DFT results

Ba2GaSn6 in Fm-3m, (110) surface, 10.8 Å film by r²SCAN (remark: doubtful: the cell's symmetry or starting geometry may have kept it from a lower structure) → surface energy γ 0.40 J m-2
Sr3SSe2 in Immm, (010) surface, 9.2 Å film by PBEsol → surface energy γ 0.40 J m-2
CuPt4Co3 in #123, (110)-oriented surface, film thickness 3.8 Å by r2SCAN+rVV10 (remark: doubtful: it includes the strain energy of another functional's geometry) → surface energy γ 2.49 J m-2
ordered Ga0.2Al0.8P0.2As0.8 in #8, (010)-oriented surface, film thickness 8.0 Å by PBEsol → surface energy γ 0.82 J m-2
Ni3AgAl4 in P4/mmm, (110) surface, 6.1 Å film by r²SCAN → surface energy γ 1.54 J m-2
NbRbCl6 in #166, (11-20)-oriented surface, film thickness 4.8 Å by HSE06 → surface energy γ 0.02 J m-2
AlPdCaSi2 in #119, (100)-oriented surface, film thickness 8.1 Å by r²SCAN → surface energy γ 1.19 J m-2
GaNiHf in #189, (10-10)-oriented surface, film thickness 17.6 Å by PET-MAD-S 1.6 (machine-learned potential) → surface energy γ 2.37 J m-2